{"formula": "CoSiZr2", "sg": "P2_1/m", "xc": "DFT-r2SCAN", "states at the Fermi level per eV per atom of its element (Zr 4d)": 0.98, "states at the Fermi level per eV per atom of its element (Co 3d)": 0.81, "states at the Fermi level per eV per atom of its element (Si 3p)": 0.31}